CaZrTcH6 (space group F-43m) / GGA-PBEsol / ωln: 21.0 meV / London magnetic penetration depth of the defect-free crystal: 101 nm / superconducting coherence length in the clean limit: 12 nm / superconducting gap variation over the Fermi surface: 35 % / twice the first moment of the Eliashberg function α²F(ω): 2313 meV²
Nb2W (space group I4/mmm, tetragonal) / r²SCAN / density ρ: 11.89 g/cm^3 / atomisation energy per atom: 6.97 eV atom⁻¹ / N(EF): 0.99 per eV per atom
Li3AuTe2 (space group Pn-3m, cubic) / r²SCAN / calculated band-gap energy: 0.0 eV
Pd4CdAl3 (space group Im-3m) / GGA-PBEsol / magnetic moment per atom: 0.0 μB per atom